DFT results

Calculations on Tiᵢ in Ca₂Ti₃O₈ (C2/m) with r2SCAN with HSE06 band edges (remark: further charges may be stable) yield an emission FWHM at 300 K for hole capture in charge state +3 of 0.66 eV. Calculations on Li on Sr's site in Sr7Hf(BO3)6 (R-3) (site 18f at 0.04 0.46 0.32) with r2SCAN with HSE06 band edges (remark: further charges may be stable) yield an emission linewidth at 300 K for electron capture by the 0 charge state of 0.84 eV. Calculations on Y vacancy in CaY2S4 (Pnma) (site 4c at 0.39 0.25 0.92) with r2SCAN with HSE06 band edges (remark: further charges may be stable) yield an emission linewidth at 300 K for electron capture by the -2 charge state of 0.45 eV. Calculations on Mo_In in bixbyite In₂O₃ (Ia3̄) (24d: 0.28, 0, 0.25) with r2SCAN with HSE06 band edges (remark: further charges may be stable) yield an emission FWHM at 300 K for hole capture in charge state +2 of 0.59 eV. Calculations on substitutional vanadium on the magnesium site in Mg₄ZnSe₅ (R3m) (3a site at (0, 0, 0.4)) with r2SCAN+rVV10 with HSE06 band edges yield an emission FWHM at 300 K for hole capture in charge state 0 of 0.38 eV. With r2SCAN with HSE06 band edges, we obtain for Srᵢ in Sr₃WN₄ (Pmn2₁) (remark: further charges may be stable) an emission FWHM at 300 K for hole capture in charge state 0 of 0.32 eV. With r2SCAN with HSE06 band edges, we obtain for Co_Mo in Y₂Mo₃O₁₂ (Pba2) (4c lattice site at (0.2, 0.51, 0.09) in reduced coordinates) (remark: further charges may be stable) an emission FWHM at 300 K for hole capture in charge state -2 of 0.67 eV. With r2SCAN with HSE06 band edges, we obtain for Ba_Bi in Ba₃Bi₂(PO₄)₄ (C2/c) (remark: further charges may be stable) an emission linewidth at 300 K for electron capture by the 0 charge state of 0.78 eV.